Simulation summary

With r2SCAN, we obtain for BaRh2Ge2As4 (P1) a volume of 22.1 Å³/atom. With r2SCAN, we obtain for rhombohedral NbRh₃Bi₁₂ (R-3, no. 148) a volume of 29.6 Å³/atom. With r2SCAN, we obtain for tetragonal Li₃Mn₄CuP₄ (P-42m, no. 111) a volume of 15.7 Å³/atom. With r2SCAN+rVV10, we obtain for monoclinic BiSb₂S₅ (C2, no. 5) a volume of 25.2 Å³/atom.